First-principles data

AlIr3Hf2 [P6_3/mmc]
functional: DFT-r2SCAN
volume: 16.3 Å³/atom

IrRuFe14 [Cmmm]
functional: DFT-r2SCAN
volume: 12.2 Å³/atom

Zn20Rh2U [Fd-3m]
functional: DFT-r2SCAN
volume: 15.2 Å³/atom

NaBa3O2 [Cmcm]
functional: r²SCAN+rVV10
volume: 42.3 Å³/atom

Pb2Cu(AsO4)2 [C2/m]
functional: r²SCAN+U
volume: 15.8 Å³/atom

CeTeO5 [C2/c]
functional: DFT-r2SCAN
volume: 14.2 Å³/atom

Zn3Au6Ca [P1]
functional: DFT-r2SCAN
volume: 18.6 Å³/atom

Sn2NiMg8 [Immm]
functional: DFT-r2SCAN
volume: 21.1 Å³/atom

Sc8MgIr2 [C2/m]
functional: DFT-r2SCAN
volume: 22.1 Å³/atom

InCuMg [Pnma]
functional: DFT-r2SCAN
volume: 19.6 Å³/atom

VUC2 [Pnma]
functional: DFT-r2SCAN
volume: 11.9 Å³/atom

PdRh4Sc5 [P4/mmm]
functional: DFT-r2SCAN
volume: 16.8 Å³/atom

PmSO4F [Pnma]
functional: DFT-r2SCAN
volume: 14.2 Å³/atom

BiZnSr2As [P2_1/m]
functional: r²SCAN+rVV10
volume: 31.5 Å³/atom

Ba4InO [I41/a]
functional: DFT-r2SCAN
volume: 44.5 Å³/atom

SnCaS2 [P2_1/c]
functional: DFT-r2SCAN
volume: 24.3 Å³/atom

Be3Mn4Ge3O12S [P-43n]
functional: r²SCAN+U
volume: 13.2 Å³/atom

Al2Fr2Sb3 [C2/m]
functional: r²SCAN+rVV10
volume: 37.3 Å³/atom

Ni6Ca2As5 [I4/mmm]
functional: DFT-r2SCAN
volume: 15.6 Å³/atom

Sn2MgY2 [Immm]
functional: DFT-r2SCAN
volume: 26.6 Å³/atom

In3Au2PtSc2Y [Amm2]
functional: DFT-r2SCAN
volume: 20.9 Å³/atom

Li6Ni5O10 [P-1]
functional: r²SCAN+U
volume: 8.9 Å³/atom

Ni2Ba2RbF9 [R3m]
functional: r²SCAN+U
volume: 14.5 Å³/atom

K2Ni(CO3)(PO4) [P21/m]
functional: r²SCAN+U
volume: 14.5 Å³/atom